DFT results

ilmenite-type SnCdO₃ (carriers: holes) was studied in PBEsol, with HSE06's band energies, where its μ_p along the axis of maximum hole mobility, from full matrix elements equals 3 cm²/Vs, its μ_h ⊥ c (tetragonal, trigonal or hexagonal) equals 1 cm²/Vs, its mobility of holes in the c direction for tetragonal, trigonal or hexagonal symmetry equals 3 cm²/Vs, its weighted hole mobility μ(m*_DOS/m_e)^(3/2) equals 130 cm²/Vs, its momentum relaxation time τ_m for holes equals 3 fs and its absolute value of the Seebeck coefficient S at p = 10¹⁸ cm⁻³ (p-type, same model) equals 800 uV/K. Within PBEsol, with HSE06's band energies, wolframite-type WMgO₄ (P2/c, monoclinic) (carriers: holes) is found to have a μ_p along the axis of maximum hole mobility, from full matrix elements of 5 cm²/Vs, a weighted hole mobility μ(m*_DOS/m_e)^(3/2) of 54 cm²/Vs, a momentum relaxation time τ_m for holes of 7 fs, an absolute value of the Seebeck coefficient S at p = 10¹⁸ cm⁻³ (p-type, same model) of 670 uV/K and a hole DOS effective mass from the HSE06 band structure of 5.93 m_e. Within PBEsol, with HSE06's band energies, Al₂CS (P3̄m1, trigonal) (carriers: holes) is found to have a μ_p along the axis of maximum hole mobility, from full matrix elements of 18 cm²/Vs, a μ_h ⊥ c (tetragonal, trigonal or hexagonal) of 18 cm²/Vs, a mobility of holes in the c direction for tetragonal, trigonal or hexagonal symmetry of 0.0 cm²/Vs, a weighted hole mobility μ(m*_DOS/m_e)^(3/2) of 150 cm²/Vs, a momentum relaxation time τ_m for holes of 15 fs and an absolute value of the Seebeck coefficient S at p = 10¹⁸ cm⁻³ (p-type, same model) of 620 uV/K. Mg3SbN (Pm-3m) (carriers: holes) was studied in PBEsol, with HSE06's band energies, where its μ_p along the axis of maximum hole mobility, from full matrix elements equals 260 cm²/Vs, its weighted hole mobility μ(m*_DOS/m_e)^(3/2) equals 110 cm²/Vs, its momentum relaxation time τ_m for holes equals 51 fs, its absolute value of the Seebeck coefficient S at p = 10¹⁸ cm⁻³ (p-type, same model) equals 370 uV/K, its ρ_acoustic/ρ_total for holes, to the nearest 5% equals 0.00 % and its hole DOS effective mass from the HSE06 band structure equals 0.57 m_e.